ωB97M-V/SMD//B3LYP-D4 with 12 explicit outer waters run on reaction [Ge(C2H4NO2)(OH)3(H2O)] + C2H5NO2 ⇌ [Ge(C2H4NO2)2(OH)2] + 2 H2O in aqueous solution, ligand, in any protonation state: glycinate (remark: not checked against measurements, and ωB97M-V/SMD's mean absolute error on binding constants is 1.8 log units) finished: log_10 K (25 °C) = 3.2, standard free energy of reaction (ΔG°_r, 25 °C) = -18.5 kJ/mol
ωB97M-V/SMD//B3LYP-D4 with no outer waters run on equilibrium in water between reactants [TeO(OH)5]⁻ + C2H4O2 and products [TeO(C2H3O2)(OH)4]⁻ + H2O, ligand, in any protonation state: acetate (remark: not checked against measurements, and ωB97M-V/SMD's mean absolute error on binding constants is 8.1 log units) finished: log_10 K (25 °C) = -1.0, standard free energy of reaction (ΔG°_r, 25 °C) = 5.5 kJ/mol
ωB97M-V/SMD//B3LYP-D4 with no outer waters run on ligand exchange [Ge(OH)6]²⁻ + C6H8O7 → [Ge(C6H4O7)(OH)2(H2O)]²⁻ + 3 H2O in water, ligand, in any protonation state: citrate (remark: not checked against measurements, and ωB97M-V/SMD's mean absolute error on binding constants is 8.1 log units) finished: log_10 K (25 °C) = 26.7, standard free energy of reaction (ΔG°_r, 25 °C) = -152.2 kJ/mol
ωB97M-V/SMD//B3LYP-D4 with no outer waters run on aqueous equilibrium [VO(OH)3] + H3PO4 + H2O ⇌ [VO2(H2PO4)(H2O)3], ligand, in any protonation state: phosphate (remark: not checked against measurements, and ωB97M-V/SMD's mean absolute error on binding constants is 8.1 log units) finished: log_10 K (25 °C) = -3.5, standard free energy of reaction (ΔG°_r, 25 °C) = 20.1 kJ/mol
ωB97M-V/SMD//B3LYP-D4 with 12 explicit outer waters run on the aqueous equilibrium [TeOF4(OH)]⁻ + HF ⇌ [TeOF5]⁻ + H2O (remark: not checked against measurements, and ωB97M-V/SMD's mean absolute error on binding constants is 1.8 log units) finished: log_10 K (25 °C) = -3.9, standard free energy of reaction (ΔG°_r, 25 °C) = 22.2 kJ/mol
ωB97M-V/SMD//B3LYP-D4 with no outer waters run on substitution step from [WO2F2(H2O)2] + HF to [WOF3(OH)(H2O)] + H2O in water (remark: not checked against measurements, and ωB97M-V/SMD's mean absolute error on binding constants is 8.1 log units) finished: log_10 K (25 °C) = 3.5, standard free energy of reaction (ΔG°_r, 25 °C) = -20.1 kJ/mol
LC-ωPBE-D3(BJ)/SMD//B3LYP-D4 with no outer waters run on equilibrium in water between reactants [MoO2F3(H2O)]⁻ + HF and products [MoOF4(OH)]⁻ + H2O (remark: not checked against measurements, and ωB97M-V/SMD's mean absolute error on binding constants is 8.1 log units) finished: log_10 K (25 °C) = -3.4
PBE0-D3(BJ)/SMD//B3LYP-D4 with no outer waters run on substitution step from [Si(OH)4] + C9H7NO to [Si(C9H6NO)(OH)3] + H2O in water, ligand, in any protonation state: 8-hydroxyquinolinate (remark: not checked against measurements, and ωB97M-V/SMD's mean absolute error on binding constants is 8.1 log units) finished: log_10 K (25 °C) = -3.3
PBE0-D3(BJ)/SMD//B3LYP-D4 with 12 explicit outer waters run on reaction [NbO(OH)3(H2O)2] + C5H8O2 ⇌ [NbO(C5H7O2)(OH)2(H2O)] + 2 H2O in aqueous solution, ligand, in any protonation state: acetylacetonate (remark: not checked against measurements, and ωB97M-V/SMD's mean absolute error on binding constants is 1.8 log units) finished: log_10 K (25 °C) = 8.8
LC-ωPBE-D3(BJ)/SMD//B3LYP-D4 with no outer waters run on aqueous equilibrium [Sb(OH)4]⁻ + C2H2O4 ⇌ [Sb(C2O4)(OH)2]⁻ + 2 H2O, ligand, in any protonation state: oxalate (remark: not checked against measurements, and ωB97M-V/SMD's mean absolute error on binding constants is 8.1 log units) finished: log_10 K (25 °C) = 20.4
PBE0-D3(BJ)/SMD//B3LYP-D4 with no outer waters and a literature proton hydration energy run on addition of H⁺ and C2F3O2⁻ to [Ti(OH)4(H2O)2](aq) with loss of H2O to produce [TiO(C2F3O2)(OH)(H2O)3](aq), ligand, in any protonation state: trifluoroacetate (remark: not checked against measurements, and ωB97M-V/SMD's mean absolute error on binding constants is 8.1 log units) finished: log_10 K (25 °C) = 5.7
DLPNO-CCSD(T)/CBS//B3LYP-D4 plus ωB97M-V/SMD solvation with no outer waters run on substitution step from [Ge(OH)4] + C6H6O2 to [Ge(C6H4O2)(OH)2(H2O)] + H2O in water, ligand, in any protonation state: catecholate (remark: not checked against measurements, and ωB97M-V/SMD's mean absolute error on binding constants is 8.1 log units) finished: log_10 K (25 °C) = -2.7
r2SCAN-D4/SMD//B3LYP-D4 with 12 explicit outer waters run on the aqueous equilibrium [MoO3(OH)]⁻ + C2H5NO2 ⇌ [MoO3(C2H4NO2)(H2O)]⁻, ligand, in any protonation state: glycinate (remark: not checked against measurements, and ωB97M-V/SMD's mean absolute error on binding constants is 1.8 log units) finished: log_10 K (25 °C) = -0.8
LC-ωPBE-D3(BJ)/SMD//B3LYP-D4 with no outer waters run on equilibrium in water between reactants [WO3(OH)]⁻ + C4H6O6 and products [WO2(C4H4O6)(OH)]⁻ + H2O, ligand, in any protonation state: L-tartrate (remark: not checked against measurements, and ωB97M-V/SMD's mean absolute error on binding constants is 8.1 log units) finished: log_10 K (25 °C) = 7.4
r2SCAN-D4/SMD//B3LYP-D4 with no outer waters and a literature proton hydration energy run on [PtCl(OH)5]²⁻ + H⁺ + Cl⁻ ⇌ [PtCl2(OH)4]²⁻ + H2O in water (remark: not checked against measurements, and ωB97M-V/SMD's mean absolute error on binding constants is 8.1 log units) finished: log_10 K (25 °C) = 15.5
r2SCAN-D4/SMD//B3LYP-D4 with no outer waters run on substitution step from [SbF2(OH)(H2O)2] + HF to [SbF3(H2O)2] + H2O in water (remark: not checked against measurements, and ωB97M-V/SMD's mean absolute error on binding constants is 8.1 log units) finished: log_10 K (25 °C) = 6.5
ωB97M-V/SMD//B3LYP-D4 with 12 explicit outer waters run on the aqueous equilibrium [MoO4]²⁻ + C3H4O4 ⇌ [MoO3(C3H2O4)(H2O)]²⁻, ligand, in any protonation state: malonate (remark: not checked against measurements, and ωB97M-V/SMD's mean absolute error on binding constants is 1.8 log units) finished: log_10 K (25 °C) = 6.0, standard free energy of reaction (ΔG°_r, 25 °C) = -34.4 kJ/mol
PBE0-D3(BJ)/SMD//B3LYP-D4 with 12 explicit outer waters run on complexation equilibrium [WO2Cl(OH)(H2O)2] + H⁺ + Cl⁻ ⇌ [WO2Cl2(H2O)2] + H2O in aqueous medium (remark: not checked against measurements, and ωB97M-V/SMD's mean absolute error on binding constants is 1.8 log units) finished: log_10 K (25 °C) = -8.2
ωB97M-V/SMD//B3LYP-D4 with no outer waters run on the aqueous equilibrium [Hf(OH)2(H2O)6]²⁺ + C2H8O7P2 ⇌ [Hf(C2H6O7P2)(H2O)6]²⁺ + 2 H2O, ligand, in any protonation state: 1-hydroxyethane-1,1-diphosphonate (remark: not checked against measurements, and ωB97M-V/SMD's mean absolute error on binding constants is 8.1 log units) finished: log_10 K (25 °C) = 18.3, standard free energy of reaction (ΔG°_r, 25 °C) = -104.4 kJ/mol
ωB97M-V/SMD//B3LYP-D4 with 12 explicit outer waters run on equilibrium in water between reactants [SbF5(OH)]⁻ + HF and products [SbF6]⁻ + H2O (remark: not checked against measurements, and ωB97M-V/SMD's mean absolute error on binding constants is 1.8 log units) finished: log_10 K (25 °C) = -1.9, standard free energy of reaction (ΔG°_r, 25 °C) = 10.9 kJ/mol
ωB97M-V/C-PCM//B3LYP-D4 with no outer waters run on [Ge(OH)4](aq) + C2H2O4 ⇌ [Ge(C2O4)(OH)2(H2O)2](aq), ligand, in any protonation state: oxalate (remark: not checked against measurements, and ωB97M-V/SMD's mean absolute error on binding constants is 8.1 log units) finished: log_10 K (25 °C) = -3.7
PBE0-D3(BJ)/SMD//B3LYP-D4 with 12 explicit outer waters run on reaction [Ti(OH)4(H2O)2] + C4H6O5 ⇌ [Ti(C4H3O5)(OH)(H2O)2] + 3 H2O in aqueous solution, ligand, in any protonation state: L-malate (remark: not checked against measurements, and ωB97M-V/SMD's mean absolute error on binding constants is 1.8 log units) finished: log_10 K (25 °C) = 12.0
r2SCAN-D4/SMD//B3LYP-D4 with 12 explicit outer waters run on substitution step from [Si(OH)4] + C6H8O7 to [Si(C6H6O7)(OH)2(H2O)] + H2O in water, ligand, in any protonation state: citrate (remark: not checked against measurements, and ωB97M-V/SMD's mean absolute error on binding constants is 1.8 log units) finished: log_10 K (25 °C) = -0.4
r2SCAN-D4/SMD//B3LYP-D4 with no outer waters run on [MoO2(OH)2(H2O)](aq) + C6H6O ⇌ [MoO2(C6H5O)(OH)(H2O)2](aq), ligand, in any protonation state: phenolate (remark: not checked against measurements, and ωB97M-V/SMD's mean absolute error on binding constants is 8.1 log units) finished: log_10 K (25 °C) = -2.0